Simulation summary

crystal & space group & theory & result & lab value \\
\hline
Ca3ReO6 & P21/c & DFT (r2SCAN) & equilibrium crystal shape (ECS) elongation 1.07; ECS flatness 1.021; Wulff area fraction of the main facet family 19 %; Wulff-averaged surface energy 1.10 J m-2; E_f of a 5 nm nanoparticle -2.643 eV atom⁻¹; sphericity Ψ of the equilibrium particle shape 0.95 & - \\
La4CoBr5 & C2/m & DFT (r2SCAN) & equilibrium crystal shape (ECS) elongation 2.56; ECS flatness 1.35; Wulff area fraction of the main facet family 43 %; Wulff-averaged surface energy 0.19 J m-2; E_f of a 5 nm nanoparticle -1.565 eV atom⁻¹; sphericity Ψ of the equilibrium particle shape 0.76 & - \\
Sc4HfN4 & R-3m & DFT (r2SCAN) & equilibrium crystal shape (ECS) elongation 1; ECS flatness 1.12; Wulff area fraction of the main facet family 81 %; Wulff-averaged surface energy 1.445 J m-2; E_f of a 5 nm nanoparticle -1.741 eV atom⁻¹ & - \\
Al2MoO6 & P4_2/mnm & DFT (r2SCAN) & equilibrium crystal shape (ECS) elongation 1.71; ECS flatness 1; Wulff area fraction of the main facet family 44 %; Wulff-averaged surface energy 1.006 J m-2; E_f of a 5 nm nanoparticle -2.634 eV atom⁻¹; sphericity Ψ of the equilibrium particle shape 0.89 & - \\
BaNd2ZnO5 & I4/mcm & DFT (r2SCAN) & equilibrium crystal shape (ECS) elongation 1; ECS flatness 1.04; Wulff area fraction of the main facet family 27 %; Wulff-averaged surface energy 1.15 J m-2; E_f of a 5 nm nanoparticle -2.907 eV atom⁻¹; sphericity Ψ of the equilibrium particle shape 0.958 & - \\
Sc6FeSb2 & P-62m & DFT (r2SCAN) & equilibrium crystal shape (ECS) elongation 1.21; ECS flatness 1; Wulff area fraction of the main facet family 29 %; Wulff-averaged surface energy 1.162 J m-2; E_f of a 5 nm nanoparticle -0.407 eV atom⁻¹; sphericity Ψ of the equilibrium particle shape 0.96 & - \\
Gd3N2Se & P-3m1 & DFT (r2SCAN) & equilibrium crystal shape (ECS) elongation 1.06; ECS flatness 1; Wulff area fraction of the main facet family 100 %; Wulff-averaged surface energy 0.80 J m-2; E_f of a 5 nm nanoparticle -1.709 eV atom⁻¹; sphericity Ψ of the equilibrium particle shape 0.81 & - \\
ω-titanium & - & DFT (r2SCAN) & equilibrium crystal shape (ECS) elongation 1; ECS flatness 1.04; Wulff area fraction of the main facet family 41 %; Wulff-averaged surface energy 2.04 J m-2; E_f of a 5 nm nanoparticle 0.272 eV atom⁻¹; sphericity Ψ of the equilibrium particle shape 0.96 & Ti (phase not stated): mean surface energy = 1.7 J/m² (high temperature, printed temperature unit doubtful) \\
TiCoNi2 & Amm2 & DFT (r2SCAN) & equilibrium crystal shape (ECS) elongation 1.002; ECS flatness 1.04; Wulff-averaged surface energy 2.59 J m-2; E_f of a 5 nm nanoparticle -0.114 eV atom⁻¹; sphericity Ψ of the equilibrium particle shape 0.96 & - \\
MoGeSi & P4/nmm & DFT (r2SCAN) & equilibrium crystal shape (ECS) elongation 1; ECS flatness 1.3; Wulff area fraction of the main facet family 22 %; Wulff-averaged surface energy 1.986 J m-2; E_f of a 5 nm nanoparticle -0.079 eV atom⁻¹; sphericity Ψ of the equilibrium particle shape 0.95 & - \\
Zr3Si2 & P4/mbm & DFT (r2SCAN) & equilibrium crystal shape (ECS) elongation 1; ECS flatness 1.03; Wulff-averaged surface energy 2.037 J m-2; E_f of a 5 nm nanoparticle -0.632 eV atom⁻¹; sphericity Ψ of the equilibrium particle shape 0.96 & - \\
hexagonal ZrRuAs & - & DFT (r2SCAN) & equilibrium crystal shape (ECS) elongation 1; ECS flatness 1.07; Wulff area fraction of the main facet family 74 %; Wulff-averaged surface energy 1.53 J m-2; E_f of a 5 nm nanoparticle -0.742 eV atom⁻¹; sphericity Ψ of the equilibrium particle shape 0.92 & - \\
dihafnium selenide & P6_3/mmc & DFT (r2SCAN) & equilibrium crystal shape (ECS) elongation 1; ECS flatness 1.173; Wulff area fraction of the main facet family 30 %; Wulff-averaged surface energy 1.55 J m-2; E_f of a 5 nm nanoparticle -0.675 eV atom⁻¹; sphericity Ψ of the equilibrium particle shape 0.94 & - \\
distrontium rhodate & I4_1/acd & DFT (r2SCAN) & equilibrium crystal shape (ECS) elongation 1; ECS flatness 1.4; Wulff area fraction of the main facet family 43 %; Wulff-averaged surface energy 0.889 J m-2; E_f of a 5 nm nanoparticle -2.109 eV atom⁻¹; sphericity Ψ of the equilibrium particle shape 0.85 & - \\
Pr2Zn2I & P-6m2 & r2SCAN+rVV10 & equilibrium crystal shape (ECS) elongation 1; ECS flatness 1.8; Wulff area fraction of the main facet family 32 %; Wulff-averaged surface energy 0.84 J m-2; E_f of a 5 nm nanoparticle -0.572 eV atom⁻¹; sphericity Ψ of the equilibrium particle shape 0.91 & - \\
CaIn & I4/mmm & r2SCAN+rVV10 & equilibrium crystal shape (ECS) elongation 1; ECS flatness 1; Wulff area fraction of the main facet family 48 %; Wulff-averaged surface energy 0.83 J m-2; E_f of a 5 nm nanoparticle -0.407 eV atom⁻¹; sphericity Ψ of the equilibrium particle shape 0.94 & - \\
SmCuPb & P6_3mc & DFT (r2SCAN) & equilibrium crystal shape (ECS) elongation 1; ECS flatness 1.177; Wulff-averaged surface energy 1.12 J m-2; E_f of a 5 nm nanoparticle -0.324 eV atom⁻¹; sphericity Ψ of the equilibrium particle shape 0.95 & - \\
In2BiTe & I4_1/amd & r2SCAN+rVV10 & equilibrium crystal shape (ECS) elongation 1; ECS flatness 1.06; Wulff-averaged surface energy 0.46 J m-2; E_f of a 5 nm nanoparticle -0.097 eV atom⁻¹; sphericity Ψ of the equilibrium particle shape 0.90; contribution of {001} to the surface area of the equilibrium crystal shape (ECS) 28.9 % & - \\
Fe4Si & I4/m & DFT (r2SCAN) & equilibrium crystal shape (ECS) elongation 1.06; ECS flatness 1; Wulff area fraction of the main facet family 39 %; Wulff-averaged surface energy 2.18 J m-2; E_f of a 5 nm nanoparticle 0.076 eV atom⁻¹; sphericity Ψ of the equilibrium particle shape 0.96 & - \\
rock-salt scandium(III) nitride & Fm-3m & DFT (r2SCAN) & equilibrium crystal shape (ECS) elongation 1; ECS flatness 1; Wulff area fraction of the main facet family 100 %; Wulff-averaged surface energy 1.36 J m-2; E_f of a 5 nm nanoparticle -2.036 eV atom⁻¹; sphericity Ψ of the equilibrium particle shape 0.806 & - \\
Sc3GeSe2 & Immm & r2SCAN+rVV10 & equilibrium crystal shape (ECS) elongation 1.02; ECS flatness 1.05; Wulff-averaged surface energy 0.858 J m-2; E_f of a 5 nm nanoparticle -1.469 eV atom⁻¹; sphericity Ψ of the equilibrium particle shape 0.83 & - \\
Y3Ga5 & Pnma & r2SCAN+rVV10 & equilibrium crystal shape (ECS) elongation 1.02; ECS flatness 1.05; Wulff area fraction of the main facet family 16 %; Wulff-averaged surface energy 1.438 J m-2; E_f of a 5 nm nanoparticle -0.527 eV atom⁻¹; sphericity Ψ of the equilibrium particle shape 0.97 & - \\
Zr3TiPb2N2 & P3m1 & DFT (r2SCAN) & equilibrium crystal shape (ECS) elongation 1.11; ECS flatness 1; Wulff area fraction of the main facet family 31 %; Wulff-averaged surface energy 1.28 J m-2; E_f of a 5 nm nanoparticle -0.903 eV atom⁻¹; sphericity Ψ of the equilibrium particle shape 0.95 & - \\
Dy6WO12 & R-3 & DFT (r2SCAN) & equilibrium crystal shape (ECS) elongation 1; ECS flatness 1.14; Wulff area fraction of the main facet family 65 %; Wulff-averaged surface energy 1.02 J m-2; E_f of a 5 nm nanoparticle -3.537 eV atom⁻¹; sphericity Ψ of the equilibrium particle shape 0.853 & - \\
ordered Cd0.5Zn0.5Te & P-4m2 & DFT (r2SCAN) & equilibrium crystal shape (ECS) elongation 1; ECS flatness 1.02; Wulff area fraction of the main facet family 68 %; Wulff-averaged surface energy 0.28 J m-2; E_f of a 5 nm nanoparticle -0.482 eV atom⁻¹; sphericity Ψ of the equilibrium particle shape 0.91 & - \\
Sc3As2 & Pnma & DFT (r2SCAN) & equilibrium crystal shape (ECS) elongation 1.07; ECS flatness 1.05; Wulff area fraction of the main facet family 26 %; Wulff-averaged surface energy 1.092 J m-2; E_f of a 5 nm nanoparticle -1.134 eV atom⁻¹; sphericity Ψ of the equilibrium particle shape 0.93 & - \\
CoTeO4 & P21/c & DFT (r2SCAN) & equilibrium crystal shape (ECS) elongation 1.31; ECS flatness 1.02; Wulff area fraction of the main facet family 45 %; Wulff-averaged surface energy 0.913 J m-2; E_f of a 5 nm nanoparticle -1.052 eV atom⁻¹; sphericity Ψ of the equilibrium particle shape 0.91 & - \\
Li2BaBi2 & P4/nmm & r2SCAN+rVV10 & equilibrium crystal shape (ECS) elongation 1; ECS flatness 1.04; Wulff area fraction of the main facet family 28 %; Wulff-averaged surface energy 0.63 J m-2; E_f of a 5 nm nanoparticle -0.700 eV atom⁻¹; sphericity Ψ of the equilibrium particle shape 0.96 & - \\
ordered ZnSe0.75S0.25 & P-43m & r2SCAN+rVV10 & equilibrium crystal shape (ECS) elongation 1; ECS flatness 1; Wulff area fraction of the main facet family 99 %; Wulff-averaged surface energy 0.58 J m-2; E_f of a 5 nm nanoparticle -0.754 eV atom⁻¹; sphericity Ψ of the equilibrium particle shape 0.909 & - \\
ZrFe3 & P6_3/mmc & DFT (r2SCAN) & equilibrium crystal shape (ECS) elongation 1; ECS flatness 1; Wulff area fraction of the main facet family 26 %; Wulff-averaged surface energy 2.351 J m-2; E_f of a 5 nm nanoparticle 0.125 eV atom⁻¹; sphericity Ψ of the equilibrium particle shape 0.98 & - \\
NaCu4Sb2 & R-3m & DFT (r2SCAN) & equilibrium crystal shape (ECS) elongation 1; ECS flatness 1.74; Wulff area fraction of the main facet family 32 %; Wulff-averaged surface energy 0.537 J m-2; E_f of a 5 nm nanoparticle -0.040 eV atom⁻¹; sphericity Ψ of the equilibrium particle shape 0.89 & - \\
Cu3GeSe4 & I-42m & r2SCAN+rVV10 & equilibrium crystal shape (ECS) elongation 1; ECS flatness 1.02; Wulff area fraction of the main facet family 27 %; Wulff-averaged surface energy 0.65 J m-2; E_f of a 5 nm nanoparticle -0.195 eV atom⁻¹; sphericity Ψ of the equilibrium particle shape 0.97 & - \\